DFT results

LiOH [P4/nmm], ε_biax = -1% in the (001) plane
functional: PBE+D3(BJ)
ε(0): 7.2

lead zirconium titanium oxide Pb2ZrTiO6 [Pmm2]
functional: DFT-PBE
ε(0): 143.8
lab value: PbZr0.5Ti0.5O3 (alloy): static permittivity = 1800

CuAu-ordered Ga0.5Al0.5N [P-4m2], uniaxial strain ε = -2% along [001]
functional: DFT-PBEsol
ε(0): 9.3

CdHfO3 [R3c], on the lattice of ZnHfO3
functional: DFT-PBEsol
ε(0): 18.7

barium titanium tin oxide Ba2TiSnO6 [Fm-3m], ε_biax = +0.8% in the (001) plane
functional: DFT-PBEsol
ε(0): 34.0

strontium titanium oxide SrTiO3 [P4mm], at p = 10 GPa
functional: DFT-PBEsol
remark: doubtful
ε(0): 193.0
lab value: SrTiO3 (cubic, Pm-3m) at ambient pressure: static permittivity = 310

La2Si2O7 [P2_1/m]
functional: r²SCAN+D3(BJ)-ATM
ε(0): 10.6

rock-salt LiCl [Fm-3m]
functional: DFT-PBE
ε(0): 15.0
lab value: static permittivity = 11.56 (NaCl structure, 200 K)

Mg2Zn2S3Se [P3m1]
functional: DFT-PBE
ε(0): 8.3

ordered AlP0.5As0.5 [R3m]
functional: DFT-PBE
ε(0): 11.0

lanthanum yttrium oxide LaYO3 [P3m1], ε_biax = -3.6% in the (11-20) plane
functional: DFT-PBE
ε(0): 22.2
lab value: LaYO3 (Pnma): static permittivity = 29 (film, La2O3 and Y2O3 combined 1:1)

K4GeCS6 [P-62m]
functional: DFT (r2SCAN)
ε(0): 6.0